## amorphous SiO2 with 4.1 OH per 100 Å² of surface, full inhibitor layer of octylphosphonic acid (bound by OctPO3H2 + OH* → PC8H18O3* + H2O), 1.45 nm² cell, 4.1 molecules per nm²
r2SCAN+rVV10 results
remark: one patch of a glass that a learned potential made; the slab has a lower form
mean surface-adsorbate O-Si bond length: 1.67 Å
Bader charge of the largest adsorbed moiety of a molecule, averaged over the molecules: -0.85 e
difference in cell dipole moment, inhibited minus uninhibited surface (positive if its positive end points outward): 0.68 e Å

## Si(100)-(2×1):H with one H per dimer atom, full inhibitor layer of butanal (bound by butanal + H* → C4H9O*), 1.18 nm² cell, 6.8 molecules per nm²
r2SCAN+rVV10 results
remark: this layer may not form
mean surface-adsorbate O-Si bond length: 1.66 Å
Bader charge of the largest adsorbed moiety of a molecule, averaged over the molecules: -0.84 e
difference in cell dipole moment, inhibited minus uninhibited surface (positive if its positive end points outward): 0.68 e Å